First-principles data

At the DFT (PBEsol) level, wurtzite-structure AlN with an overall cation-site La fraction of 8.33% and the dopants placed only in every other basal plane (Al44La4N48 supercell, cell shape and volume relaxed to zero stress) shows a low-frequency dielectric constant for E ⊥ c, clamped cell of 10.12 and a static relative permittivity εr along c at constant strain of 11.29.

At the r²SCAN+rVV10 level, w-GaN:Sb with Sb at 4.17% of cation sites (σ = 0, single SQS configuration, Ga46Sb2N48) (remark: not checked against measurements) shows a low-frequency dielectric constant for E ⊥ c, clamped cell of 11.29 and a static relative permittivity εr along c at constant strain of 12.56.

According to r²SCAN+rVV10, wurtzite AlN alloyed with Ga and La at 4.17% and 4.17% of the cation sites, respectively (σ = 0, single SQS configuration, Al44Ga2La2N48) has a low-frequency dielectric constant for E ⊥ c, clamped cell of 8.67 and a static relative permittivity εr along c at constant strain of 10.23.

At the DFT-LDA level, w-GaN:B with B at 16.7% of cation sites ((0001) thin film under -1% biaxial strain, one quasirandom Ga40B8N48 supercell) (remark: not checked against measurements) shows a low-frequency dielectric constant for E ⊥ c, clamped cell of 9.62 and a static relative permittivity εr along c at constant strain of 12.14.

At the DFT-LDA level, wurtzite GaN alloyed with Mg and Zr at 8.33% and 8.33% of the cation sites, respectively ((0001) thin film under 0% biaxial strain, one quasirandom Ga40Mg4Zr4N48 supercell) (remark: not checked against measurements) shows a low-frequency dielectric constant for E ⊥ c, clamped cell of 10.40 and a static relative permittivity εr along c at constant strain of 12.68.

According to r2SCAN meta-GGA, w-Al0.75Sc0.25N:Y with Y at 16.7% of cation sites ((0001) thin film under -2% biaxial strain, one quasirandom Al28Sc12Y8N48 supercell) (remark: not checked against measurements) has a low-frequency dielectric constant for E ⊥ c, clamped cell of 10.19 and a static relative permittivity εr along c at constant strain of 13.16.

At the DFT (PBEsol) level, w-Al0.75Sc0.25N:Ga with Ga at 50% of cation sites (σ = 0, single SQS configuration, Ga24Sc12Al12N48) shows a low-frequency dielectric constant for E ⊥ c, clamped cell of 10.51 and a static relative permittivity εr along c at constant strain of 12.91.

According to HSE06 hybrid DFT, wurtzite AlN alloyed with Mg and Ta at 8.33% and 4.17% of the cation sites, respectively (σ = 0, single SQS configuration, Al42Mg4Ta2N48) has a low-frequency dielectric constant for E ⊥ c, clamped cell of 8.08 and a static relative permittivity εr along c at constant strain of 9.80.

At the DFT (PBEsol) level, w-Al0.67Sc0.33N:Lu with Lu at 2.08% of cation sites (σ = 0, single SQS configuration, Al31Sc16LuN48) shows a low-frequency dielectric constant for E ⊥ c, clamped cell of 10.07 and a static relative permittivity εr along c at constant strain of 14.05.

At the r2SCAN meta-GGA level, wurtzite AlN with Ca on 8.33% of the cation sites and Si on 8.33% of the cation sites ((0001) film at +2% biaxial strain, one quasi-random Al40Ca4Si4N48 cell) (remark: not checked against measurements) shows a low-frequency dielectric constant for E ⊥ c, clamped cell of 8.87 and a static relative permittivity εr along c at constant strain of 10.33.

According to DFT-LDA, wurtzite GaN with Zn on 4.17% of the cation sites and Sn on 4.17% of the cation sites (stress-free, one quasi-random Ga44Zn2Sn2N48 cell) (remark: not checked against measurements) has a low-frequency dielectric constant for E ⊥ c, clamped cell of 10.01 and a static relative permittivity εr along c at constant strain of 11.07.

At the DFT-LDA level, w-Al0.67Sc0.33N:Ga with Ga at 16.7% of cation sites (σ = 0, single SQS configuration, Al24Sc16Ga8N48) shows a low-frequency dielectric constant for E ⊥ c, clamped cell of 10.09 and a static relative permittivity εr along c at constant strain of 13.71.

At the r²SCAN+rVV10 level, wurtzite AlN alloyed with Mg and Hf at 16.7% and 16.7% of the cation sites, respectively ((0001) thin film under -1% biaxial strain, one quasirandom Al32Mg8Hf8N48 supercell) (remark: not checked against measurements) shows a low-frequency dielectric constant for E ⊥ c, clamped cell of 8.80 and a static relative permittivity εr along c at constant strain of 11.41.

According to r2SCAN meta-GGA, wurtzite GaN with Be on 25% of the cation sites and Hf on 25% of the cation sites (stress-free, one quasi-random Ga24Be12Hf12N48 cell) (remark: not checked against measurements) has a low-frequency dielectric constant for E ⊥ c, clamped cell of 12.16 and a static relative permittivity εr along c at constant strain of 18.56.

At the r²SCAN+rVV10 level, Hf-substituted wurtzite Zn0.67Mg0.33O (cation-site fraction 4.17%) with compensating cation vacancies (cation-site fraction 4.17%) (σ = 0, single SQS configuration, Zn28Mg16Hf2O48) (remark: not checked against measurements) shows a low-frequency dielectric constant for E ⊥ c, clamped cell of 7.21 and a static relative permittivity εr along c at constant strain of 11.43.

According to r2SCAN meta-GGA, Hf-substituted wurtzite AlN (cation-site fraction 6.25%) with compensating cation vacancies (cation-site fraction 2.08%) ((0001) thin film under -1% biaxial strain, one quasirandom Al44Hf3N48 supercell) (remark: not checked against measurements) has a low-frequency dielectric constant for E ⊥ c, clamped cell of 8.15 and a static relative permittivity εr along c at constant strain of 9.81.